Computed values

According to WC, Y2Ni2Sn (No. 127) (remark: doubtful: it includes the strain energy of another functional's geometry) has a formation energy from the elements of -0.6 eV atom⁻¹. According to BEEF-vdW, a neutral Vac_Al center (site 4 of 5) in InGaAl5P7 (No. 160) (42-atom supercell) (remark: doubtful) has a net μ_spin per cell of 0.990 Bohr magnetons.